We ran DFT (LDA) on Pt3Zn3Ta2 (Pmm2, orthorhombic) (1:1 superlattice) and found that its density of states N(E) averaged over approximately EF ± 0.4 eV is 0.533 states/eV per atom.

We ran DFT-r2SCAN on CoZr2 (I4/mmm, tetragonal) and found that its ρ is 7.143 g/cc, its average nearest-neighbor distance ⟨dNN⟩ is 2.795 angstrom, its length of lattice vector a is 3.223 angstrom, its unit-cell edge length c is 10.81 angstrom and its Co–neighbour distance averaged over the 8 closest atoms is 2.795 angstrom.

We ran DFT-HSE06 on TaLaO4 (P2/c, monoclinic) and found that its La–neighbour distance averaged over the 8 closest atoms is 2.513 angstrom.

When Pt2B (P63/mmc, hexagonal) is calculated with DFT (LDA), the E_form is -0.21 eV atom⁻¹.

When cubic BAs (F-43m) is calculated with HSE06+BSE, the reflectance at 589 nm is 29.05 % and the optical constant n at 589 nm is 3.338. Measurements on it find a refractive index of 3.29 (zincblende, 298 K).

When TaTi (Pmmm) (1 + 1 superlattice) is calculated with WC, the density of states N(E) averaged over approximately EF ± 0.4 eV is 1.303 states/eV per atom.

We ran AM05 on Ag2CaSrAs2 (P-3m1, trigonal) and found that its E_form is -0.76 eV atom⁻¹.

When Cr2As (Fm-3m, cubic) is calculated with DFT-HSE06 (remark: not the ground state), the computed VBM–CBM gap is 0.00 eV.

When HgIn4SeTeS (P2/m, monoclinic) (1:1 superlattice) is calculated with BEEF-vdW, the density of states N(E) averaged over approximately EF ± 0.4 eV is 0.349 states/eV per atom.

When Pt2AuZn (P4/mmm) is calculated with r²SCAN+rVV10, the density of states N(E) averaged over approximately EF ± 0.4 eV is 0.644 states/eV per atom.

When AlZr2HfN (Cmcm, orthorhombic) is calculated with r²SCAN+SOC, the computed VBM–CBM gap is 0.00 eV.

We ran DFT-PBEsol on PtRhFe (I4mm, tetragonal) (remark: not the ground state) and found that its density of states N(E) averaged over approximately EF ± 0.4 eV is 1.251 states/eV per atom, its spin polarization near the Fermi level is 14.12 %, its highest spin magnetic moment among all atomic sites is 2.601 μB, its magnetocrystalline anisotropy energy (positive for an easy axis) is 0.352 meV atom⁻¹, its MAE density (easy axis if positive) is 4.236 MJ/m³ and its orbital contribution to the magnetic moment of the most magnetic element is 0.059 μB.

When NbTaB3 (Amm2, orthorhombic) (1:1 superlattice) is calculated with PET-OMat-S (machine-learned potential), the Debye characteristic temperature from elastic data is 684.3 K.

We ran MS0 on Au10CrTi (Pmmm, orthorhombic) (1:1 superlattice) (remark: doubtful: it includes the strain energy of another functional's geometry) and found that its E_form is -0.15 eV atom⁻¹.

When AlY3Mg2 (P-3m1, trigonal) is calculated with DFT-HSE06, the computed VBM–CBM gap is 0.00 eV.

When TaMgCaN3 (C2, monoclinic) is calculated with DFT-HSE06, the E_form is -1.20 eV atom⁻¹.